Q: What does DFT (r2SCAN) give for Ti$_2$GeN (space group P6$_3$/mmc, No. 194)?
A: The shear modulus is 95 GPa and the Young's modulus is 242 GPa.

Task: estimate the DFT (r2SCAN) result for TlLuO$_2$ (space group R$\bar{3}$m, No. 166).
Answer: shear modulus 44 GPa and Young's modulus 116 GPa

Q: What does DFT (r2SCAN) give for Ga$_2$W$_6$N$_9$ (space group P$\bar{6}$2m, No. 189)?
A: The shear modulus is 88 GPa and the Young's modulus is 227 GPa.

Q: What does DFT (r2SCAN) give for Gd$_3$Ni$_2$B$_2$N$_3$ (space group I4/mmm, No. 139)?
A: The shear modulus is 108 GPa and the Young's modulus is 271 GPa.

Task: estimate the r²SCAN+rVV10 result for KGaSe$_2$ (space group C2/c, No. 15).
Answer: shear modulus 13 GPa and Young's modulus 35 GPa

Q: What does DFT (r2SCAN) give for Be$_2$SiS$_2$Br$_4$ (space group Fdd2, No. 43)?
A: The shear modulus is 11 GPa and the Young's modulus is 27 GPa.

Task: estimate the DFT (r2SCAN) result for BaPtBi (space group P-6m2).
Answer: shear modulus 19 GPa and Young's modulus 51 GPa

Task: estimate the DFT (PBEsol) result for Zn$_2$Ta$_3$O$_5$N$_3$ (space group Cmc2$_1$, No. 36).
Answer: shear modulus 70 GPa and Young's modulus 181 GPa